compound, symmetry, case, theory, theoretical Eg^dir [eV]
orthorhombic rubidium carbide RbC, "Immm, no. 71", -, HSE06, 4.472
K2NaLiZn2Te4, C222, -, r2SCAN, 1.849
orthorhombic aluminum niobium oxide AlNbO4, "Cmmm, no. 65", -1.5% uniaxial strain parallel to [100], DD-PBE0, 3.374
rhombohedral titanium platinum lead silicide Ti2Pt2PbSi, "R3m, no. 160", lattice parameters set to Ti2Pt2GeSi values, GW (G0W0@r2SCAN), 1.708